DFT results

r2SCAN+rVV10 gives the rhombohedral strontium gold silicide SrAu₆Si(10-10) surface [R-3m, No. 166] (5.8-Å-thick slab) (remark: doubtful) a D(E) averaged from about 0.2 eV below to about 0.2 eV above E_F of 0.361 states/eV per atom.
WC gives the (11-20) surface of AlNbC2 [R-3m] (9.3 Å film) a D(E) averaged from about 0.2 eV below to about 0.2 eV above E_F of 0.291 states/eV per atom.
HSE06 gives the (100) surface of Pd3In2As [Cmc21] (11.6 Å film) (remark: doubtful: the cells may differ in a second way, such as a distortion that only some of them made, so their differences needn't come from the stated change) a D(E) averaged from about 0.2 eV below to about 0.2 eV above E_F of 0.445 states/eV per atom.
r2SCAN+SOC predicts that the tetragonal V-Ga compound V₃Ga₂(100) surface [P4/mbm, No. 127] (6.5-Å-thick slab) has a D(E) averaged from about 0.2 eV below to about 0.2 eV above E_F of 0.935 states/eV per atom.
r²SCAN predicts that the tetragonal Ca-Mg-La compound CaMgLa₂(110) surface [P4mm, No. 99] (13.0-Å-thick slab) has a D(E) averaged from about 0.2 eV below to about 0.2 eV above E_F of 1.207 states/eV per atom.
GGA-PBEsol gives the trigonal Hf₂ZrC₂N(11-20) surface [P3m1, No. 156] (4.9-Å-thick slab) a D(E) averaged from about 0.2 eV below to about 0.2 eV above E_F of 0.457 states/eV per atom.
r²SCAN predicts that tetragonal Sr-Ca-Zn compound SrCa₃Zn₂ [P4mm, No. 99] has a D(E) averaged from about 0.2 eV below to about 0.2 eV above E_F of 0.779 states/eV per atom.
SCAN+rVV10 gives the hexagonal Sc-Pd-Sn compound ScPd₆Sn₂(10-10) surface [P-62m, No. 189] (19.4-Å-thick slab) a D(E) averaged from about 0.2 eV below to about 0.2 eV above E_F of 0.313 states/eV per atom.
r2SCAN+SOC gives the monoclinic Sr-Au-Ga compound Sr₃Au₂Ga₄(110) surface [C2/m, No. 12] (8.3-Å-thick slab) a D(E) averaged from about 0.2 eV below to about 0.2 eV above E_F of 0.575 states/eV per atom.
HSE06 predicts that tetragonal zirconium tantalum niobium nitride ZrTa₂NbN₄ [P4mm, No. 99] has a D(E) averaged from about 0.2 eV below to about 0.2 eV above E_F of 0.345 states/eV per atom.
HSE06 gives the (001) surface of Ta2WO6 [P42/mnm] (4.2 Å film) a D(E) averaged from about 0.2 eV below to about 0.2 eV above E_F of 0.574 states/eV per atom.
SOGGA predicts that the tetragonal copper aluminum selenide CuAl₂Se₄(101) surface [I-42m, No. 121] (4.8-Å-thick slab) has a D(E) averaged from about 0.2 eV below to about 0.2 eV above E_F of 0.901 states/eV per atom.
GGA-PBEsol predicts that the hexagonal La-Hg compound LaHg₂(11-20) surface [P6/mmm, No. 191] (10.0-Å-thick slab) has a D(E) averaged from about 0.2 eV below to about 0.2 eV above E_F of 0.921 states/eV per atom.
r²SCAN predicts that the trigonal Y₃AsS₂(10-10) surface [P-3m1, No. 164] (10.2-Å-thick slab) has a D(E) averaged from about 0.2 eV below to about 0.2 eV above E_F of 0.448 states/eV per atom.
r²SCAN predicts that the tetragonal chromium boride Cr₃B₂(101) surface [P4/mbm, No. 127] (7.6-Å-thick slab) (remark: doubtful: the cells may be in different spin or electronic states, so their differences needn't come from the stated change) has a D(E) averaged from about 0.2 eV below to about 0.2 eV above E_F of 0.774 states/eV per atom.
GGA-PBEsol predicts that hexagonal Ir [P6₃/mmc, No. 194] has a D(E) averaged from about 0.2 eV below to about 0.2 eV above E_F of 0.995 states/eV per atom and a mean Fermi speed of 5.720 10⁵ m/s.
GGA-PBEsol gives a (11-20)-cut slab of Ba-Au-Ga compound BaAuGa₂ (slab thickness of about 9 Å, indexed in the ordered cell, Ga atoms nearest the surface replaced with Al) a D(E) averaged from about 0.2 eV below to about 0.2 eV above E_F of 0.592 states/eV per atom.
HSE06 predicts that the monoclinic Mn-Zn compound Mn₂Zn₅(110) surface [C2/c, No. 15] (8.6-Å-thick slab) (remark: not the ground state) has a D(E) averaged from about 0.2 eV below to about 0.2 eV above E_F of 0.328 states/eV per atom and a highest spin magnetic moment among all atomic sites of 4.372 μ_B.
HSE12s gives the (10-10) surface of V2FePt6 [P-62m] (6.4 Å film) (remark: not the ground state) a D(E) averaged from about 0.2 eV below to about 0.2 eV above E_F of 0.416 states/eV per atom, a spin polarization near the Fermi level of 3.59 % and a highest spin magnetic moment among all atomic sites of 3.755 μ_B.
r²SCAN gives the (110) surface of MoRuAl [I4mm] (10.4 Å film) a D(E) averaged from about 0.2 eV below to about 0.2 eV above E_F of 0.568 states/eV per atom.
GGA-PBEsol predicts that the orthorhombic Hf-Ir-Al compound HfIrAl₂(010) surface [Cmcm, No. 63] (4.8-Å-thick slab) has a D(E) averaged from about 0.2 eV below to about 0.2 eV above E_F of 0.993 states/eV per atom.
optB88-vdW gives the monoclinic calcium platinum silicide Ca₃Pt₄Si₂(010) surface [C2/m, No. 12] (4.2-Å-thick slab) a D(E) averaged from about 0.2 eV below to about 0.2 eV above E_F of 0.473 states/eV per atom.
r²SCAN gives a (110)-cut slab of Sc-Ru-Co compound Sc₃Ru₂Co (~9 Å slab cut parallel to {110} of the cubic parent structure, with Ni occupying the outermost Co sites) a D(E) averaged from about 0.2 eV below to about 0.2 eV above E_F of 0.825 states/eV per atom.
r²SCAN predicts that the (100) surface of Ag2F5 [C2/c] (13.5 Å film) has a D(E) averaged from about 0.2 eV below to about 0.2 eV above E_F of 0.386 states/eV per atom.
HSEsol predicts that the tetragonal Y-Pt-Ag compound Y₂PtAg(110) surface [P4/mmm, No. 123] (5.0-Å-thick slab) (remark: doubtful) has a D(E) averaged from about 0.2 eV below to about 0.2 eV above E_F of 0.740 states/eV per atom.
GGA-PBEsol predicts that the (110) surface of In3Te [P4/mmm] (13.9 Å film) has a D(E) averaged from about 0.2 eV below to about 0.2 eV above E_F of 0.393 states/eV per atom.
r²SCAN gives the (0001) surface of Co3Ni [P63/mmc] (7.9 Å film) a D(E) averaged from about 0.2 eV below to about 0.2 eV above E_F of 0.768 states/eV per atom, a spin polarization near the Fermi level of -67.46 % and a highest spin magnetic moment among all atomic sites of 1.909 μ_B.
rMS-RPBEl predicts that cubic Sc-Ti-Ir-Ni compound ScTiIrNi [F-43m, No. 216] has a D(E) averaged from about 0.2 eV below to about 0.2 eV above E_F of 0.799 states/eV per atom and a mean Fermi speed of 3.436 10⁵ m/s.
GGA-PBEsol gives the orthorhombic Ba-Al-Sn compound Ba₃Al₂Sn₂(100) surface [Immm, No. 71] (9.1-Å-thick slab) a D(E) averaged from about 0.2 eV below to about 0.2 eV above E_F of 0.875 states/eV per atom.
MS-PBEl predicts that the cubic lanthanum nitride LaN₂(110) surface [Fm-3m, No. 225] (8.1-Å-thick slab) has a D(E) averaged from about 0.2 eV below to about 0.2 eV above E_F of 0.675 states/eV per atom.
GGA-PBEsol gives the (11-20) surface of BaScIrO6 [P312] (8.0 Å film) a D(E) averaged from about 0.2 eV below to about 0.2 eV above E_F of 0.444 states/eV per atom, a spin polarization near the Fermi level of 59.45 % and a highest spin magnetic moment among all atomic sites of 0.908 μ_B.
v2-sregTM predicts that the tetragonal Ba-Mg-Zn-Ga compound BaMgZnGa₂(100) surface [I-4m2, No. 119] (6.8-Å-thick slab) has a D(E) averaged from about 0.2 eV below to about 0.2 eV above E_F of 0.505 states/eV per atom.